compound & system & method & remark & result \\
\hline
Pt(001)/GaN(0001) interface with Zn on the Ga site & 2D concentration of 0.71×10¹⁴ atoms per cm² & r2SCAN & an idealized interface; this method failed its lab check on Si and Ge & change in the conduction-band Schottky barrier with dopant segregation (doped − undoped) 0.08 eV \\
YS contact to InGaP$_2$ (001) & - & r2SCAN with HSE06 band edges & this method failed its lab check & n-SBH 0.95 eV; p-SBH 0.79 eV \\
CoSi on AlP(001) & - & r2SCAN & - & interface energy per unit area 2.01 J m⁻² \\
film of P-3m1 PdTe$_2$ (0001) on R3m InSe (0001) & - & r2SCAN+rVV10 & - & shortest interatomic distance across the interface 3.75 Å; interface dipole Δ 0.11 eV \\
film of Fm-3m Ag (111) on Fm-3m MnS (100) & - & r2SCAN+rVV10 & this method failed a lab check: work of separation & work of interfacial separation 0.88 J m⁻² \\
Pnma TiSi (210) on an I4$_1$/a ZrGeO$_4$ (001) substrate & - & r2SCAN+rVV10 with HSE06 band edges & this method failed a lab check: a barrier's change between two metals on one substrate & n-SBH 1.19 eV; p-SBH 4.63 eV \\
R3m MoS$_2$ (0001)/Fm-3m PbTe (100) & - & r2SCAN+rVV10 with HSE06 band edges & - & valence band lineup (MoS$_2$ measured from PbTe) -0.81 eV \\
P-6m2 WC(10-10) on I4/mmm Sr2TiO4(001) & - & r2SCAN+rVV10 with HSE06 band edges & this method failed a lab check: a barrier's change between two metals on one substrate & n-SBH 2.41 eV; p-SBH 1.13 eV \\